First-principles data

With r2SCAN+rVV10, we obtain for a cluster of 6 Cu atoms on the 2×1-reconstructed Si(100) surface with one H adsorbed on each dimer atom (lowest-energy geometry found, no chemical reaction with the support) (remark: this method missed its lab check; rests on an intact structure that is metastable against reacting with the surface; the flat form isn't level) an energy per atom relative to the bulk metal of 1.25 eV, a binding energy per atom against free atoms (positive if bound) of 2.88 eV, an energy to split into adsorbed clusters of 4 and 2 atoms of 1.07 eV and an energy to split into adsorbed clusters of 3 and 3 atoms of 1.40 eV.
Calculations on a 6-atom Ir cluster on β-Si3N4(10-10) with 4.5 NH2 and 4.5 NH per nm² (lowest form found, unreacted with the surface) with PBEsol (remark: the same calculation in r2SCAN+rVV10 missed its lab check; may include a change of the surface itself; an atom lies within the surface) yield an energy per atom relative to the bulk metal of 2.77 eV and a binding energy per atom against free atoms (positive if bound) of 5.60 eV.
With r2SCAN+rVV10, we obtain for Ir_5 on the (101) surface of α-cristobalite SiO2 bearing 4.9 F atoms per nm² (lowest-energy geometry found, no chemical reaction with the support) (remark: this method missed its lab check) an energy per atom relative to the bulk metal of 3.67 eV and a binding energy per atom against free atoms (positive if bound) of 3.91 eV.
With PBEsol, we obtain for a 2-atom Ir cluster on TiN(111), with a full layer of O in the places of the next N, and H on one O in three (lowest-energy geometry found, no chemical reaction with the support) (remark: the same calculation in r2SCAN+rVV10 missed its lab check; rests on an intact structure that is metastable against reacting with the surface; an idealized termination) an energy per atom relative to the bulk metal of 4.67 eV and a binding energy per atom against free atoms (positive if bound) of 3.71 eV.
Calculations on a 6-atom Ir cluster on a free monolayer of MoS2, with one top S in 16 missing (lowest form found, unreacted with the surface) with PBEsol (remark: the same calculation in r2SCAN+rVV10 missed its lab check) yield an energy per atom relative to the bulk metal of 2.24 eV and a binding energy per atom against free atoms (positive if bound) of 6.14 eV.